formula & symmetry & case & method & electron-phonon coupling strength λ & electron mean free path at 300 K [nm] \\
\hline
WGeSi & C2/m & - & DFT-r2SCAN & 0.107 & 31.55 \\
cubic Laves phase SrPd$_2$ & - & - & DFT-PBEsol & 0.161 & 10.24 \\
HfAuZn$_2$ & F$\bar{4}$3m & constrained to the HfPdZn$_2$ lattice & DFT-r2SCAN & 0.656 & 4.606 \\
PtSi$_2$ & Fm$\bar{3}$m & - & DFT-r2SCAN & 0.488 & 8.854 \\